First-principles data

PtNiGeSi (Pm), -1.2% biaxial strain in the (001) plane / DFT (PBE) / longest center-to-vertex distance in the Pt coordination polyhedron 2.987 Å / strain along the (001) plane normal 1.346 %
monoclinic Ge₃Ni₃PtSi (Pm, monoclinic), ε_[001] = -1.6%, uniaxial / DFT (PBE) / longest center-to-vertex distance in the Pt coordination polyhedron 2.893 Å / mean ε_trans 0.514 %
monoclinic GePtRuSi (P2₁, monoclinic), -2.25% biaxial strain parallel to (010) / DFT (PBE) / longest center-to-vertex distance in the Pt coordination polyhedron 3.045 Å / strain along the (010) plane normal 3.159 %
PtPd3Ge4 (Pm), -2% biaxial strain in the (001) plane / DFT (PBEsol) / longest center-to-vertex distance in the Pt coordination polyhedron 2.989 Å / strain along the (001) plane normal 2.507 %
monoclinic Ge₂NiPt₃Si₂ (Pm, monoclinic), -1.5% biaxial strain parallel to (001) / DFT (PBEsol) / longest center-to-vertex distance in the Pt coordination polyhedron 2.972 Å / strain along the (001) plane normal 1.616 %
Pt4S3Se3Te2 (Pm), -0.8% uniaxial strain along [010] / DFT (PBEsol) / longest center-to-vertex distance in the Pt coordination polyhedron 2.675 Å / mean ε_trans 0.443 %
orthorhombic GePt₄Si₃ (Cmc2₁, orthorhombic) / DFT (r2SCAN) / longest center-to-vertex distance in the Pt coordination polyhedron 3.032 Å
PdPtGeSi (Pm), +2% biaxial strain in the (001) plane / DFT (PBEsol) / longest center-to-vertex distance in the Pt coordination polyhedron 2.991 Å / strain along the (001) plane normal -2.076 %
orthorhombic Pt₃Se₈Ta₂ (Pbam, orthorhombic), -3% biaxial strain parallel to (001) / DFT (PBEsol) / longest center-to-vertex distance in the Pt coordination polyhedron 2.877 Å / strain along the (001) plane normal 0.906 %
Ru2PtNiGe4 (Pm), +2% uniaxial strain along [100] / DFT (PBEsol) / longest center-to-vertex distance in the Pt coordination polyhedron 3.169 Å / mean ε_trans -0.866 %
orthorhombic Pb₄PtRh (Cmme, orthorhombic) / DFT (PBE) / longest center-to-vertex distance in the Pt coordination polyhedron 3.054 Å
monoclinic As₄Pd₃PtSr₂ (Cm, monoclinic), +1.2% biaxial strain parallel to (001) / DFT (PBE) / longest center-to-vertex distance in the Pt coordination polyhedron 2.624 Å / strain along the (001) plane normal -0.981 %
Pt2PdNiSi4 (Pm), at 10 GPa / DFT (PBE) / longest center-to-vertex distance in the Pt coordination polyhedron 2.841 Å / volume change -5.138 %
ZrPt3Si4 (Pm), -3% biaxial strain in the (001) plane / DFT (PBEsol) / longest center-to-vertex distance in the Pt coordination polyhedron 3.132 Å / strain along the (001) plane normal 3.998 %
orthorhombic Pt₃Ta (Pmmn, orthorhombic), -3% biaxial strain parallel to (001) / DFT (r2SCAN) / longest center-to-vertex distance in the Pt coordination polyhedron 2.906 Å / strain along the (001) plane normal 3.093 %
monoclinic Al₆Cu₃Pt (Pm, monoclinic), ε_[001] = +2%, uniaxial / DFT (PBEsol) / longest center-to-vertex distance in the Pt coordination polyhedron 2.949 Å / mean ε_trans -0.597 %